When a substitutional molybdenum impurity at the calcium site in sodalite-type Ca$_{4}$Al$_{6}$O$_{13}$ (1 out of 8) is calculated with PBEsol+SOC, the net spin magnetisation per cell is 3.961 Bohr magnetons, the highest spin magnetic moment among all atomic sites is 2.815 Bohr magnetons and the largest single-atom μ$_{orb}$ (magnitude) is 0.082 Bohr magnetons.

When neutral interstitial oxygen in triclinic KH$_{4}$MnO$_{2}$Cl$_{3}$ (P$\bar{1}$) (supercell of 44 atoms) is calculated with DFT (LDA), the net spin magnetisation per cell is 20 Bohr magnetons and the highest spin magnetic moment among all atomic sites is 4.790 Bohr magnetons.

When a neutral Ca vacancy in Cs2CaSe2 (C2/c) (30-atom cell) is calculated with HSE12s (remark: doubtful), the net spin magnetisation per cell is 2 Bohr magnetons.

We ran r2SCAN+rVV10 on a neutral missing mercury atom (site 3 of 3) in monoclinic Hg$_{3}$Zn$_{5}$S$_{8}$ (Pm) (supercell of 32 atoms) (remark: doubtful: the moment doesn't fit the electron count, so bands are partly filled on this k-mesh) and found that its net spin magnetisation per cell is 1.171 Bohr magnetons and its highest spin magnetic moment among all atomic sites is 0.208 Bohr magnetons.

When S substituting for Br in NaHClBr (Cm) (1 in 9) is calculated with PBEsol+SOC, the net spin magnetisation per cell is 0.999 Bohr magnetons, the highest spin magnetic moment among all atomic sites is 0.436 Bohr magnetons and the largest single-atom μ$_{orb}$ (magnitude) is 0.001 Bohr magnetons.

When a substitutional copper impurity at the aluminum site in alpha-Al$_{2}$O$_{3}$ (R$\bar{3}$c) (1 out of 16) is calculated with DFT-r2SCAN, the net spin magnetisation per cell is 2 Bohr magnetons and the highest spin magnetic moment among all atomic sites is 0.971 Bohr magnetons.

We ran r2SCAN+D3(BJ)-ATM on Mg substituting for Sc in ScGaAlN3 (Cmc21) (1 in 4) (remark: doubtful: the moment doesn't fit the electron count, so bands are partly filled on this k-mesh) and found that its net spin magnetisation per cell is 0.860 Bohr magnetons and its highest spin magnetic moment among all atomic sites is 0.224 Bohr magnetons.

We ran r2SCAN+rVV10 on a substitutional bismuth impurity at the tungsten site (site 1 of 4) in orthorhombic W$_{2}$Se$_{3}$Te (Pmm2) (1 out of 8) and found that its net spin magnetisation per cell is 1 Bohr magnetons and its highest spin magnetic moment among all atomic sites is 0.236 Bohr magnetons.

When S substituting for Br in Ba2H3Br (P-3m1) (1 in 9) is calculated with r2SCAN+D4 (remark: doubtful: the k-mesh, or the interpolation on it, may be too coarse), the net spin magnetisation per cell is 0.490 Bohr magnetons and the highest spin magnetic moment among all atomic sites is 0.052 Bohr magnetons.

When a substitutional lead impurity at the sodium site (site 3 of 3) in rhombohedral Na$_{3}$InCl$_{6}$ (R3) (1 out of 9) is calculated with DFT-PBEsol, the net spin magnetisation per cell is 1 Bohr magnetons and the highest spin magnetic moment among all atomic sites is 0.376 Bohr magnetons.

We ran PBEsol+SOC on a substitutional scandium impurity at the zinc site (site 2 of 2) in 4H-ZnS (P6$_{3}$mc) (1 out of 16) (remark: doubtful: the moment doesn't fit the electron count, so bands are partly filled on this k-mesh) and found that its net spin magnetisation per cell is 0.894 Bohr magnetons, its highest spin magnetic moment among all atomic sites is 0.480 Bohr magnetons and its largest single-atom μ$_{orb}$ (magnitude) is 0.008 Bohr magnetons.

We ran r2SCAN+rVV10 on As substituting for O (site 1 of 3) in BaTiV2O8 (C2/m) (1 in 32) and found that its net spin magnetisation per cell is 0.999 Bohr magnetons and its highest spin magnetic moment among all atomic sites is 0.185 Bohr magnetons.

We ran TM on a neutral Sn vacancy (next to 6 Ca and 3 Sr) in SrCaSn (P31m) (27-atom cell) (remark: doubtful) and found that its net spin magnetisation per cell is 0.270 Bohr magnetons and its highest spin magnetic moment among all atomic sites is 0.007 Bohr magnetons.

When a substitutional phosphorus impurity at the sulfur site (site 2 of 3) in orthorhombic Cd$_{6}$S$_{5}$Se (C222) (1 out of 10) is calculated with r2SCAN+D3(BJ) (remark: doubtful), the net spin magnetisation per cell is 0.407 Bohr magnetons and the highest spin magnetic moment among all atomic sites is 0.159 Bohr magnetons.

When a neutral cobalt antisite on the iridium site in rhombohedral TaIrCoAl (R3m) (supercell of 32 atoms) is calculated with rev-vdW-DF2, the net spin magnetisation per cell is 0.015 Bohr magnetons and the highest spin magnetic moment among all atomic sites is 1.267 Bohr magnetons.

When As substituting for S (site 4 of 6) in ZrSn3S6Se2 (P3m1) (1 in 18) is calculated with rVV10, the net spin magnetisation per cell is 1 Bohr magnetons and the highest spin magnetic moment among all atomic sites is 0.283 Bohr magnetons.